crystal; system; functional; remark; surface segregation energy from a substitutional site in bulk Cu, solute at its most stable site on either fracture surface (negative if bound) [eV]
Al at the Σ9 (114)[1-10] symmetric tilt grain boundary in fcc Cu; one solute atom per 1.08 nm²; r2SCAN meta-GGA; not checked against measurements; -0.17